DFT (r2SCAN) run on MnAuSn in F-43m, (100) surface finished: surface energy per unit area = 1.0 J m-2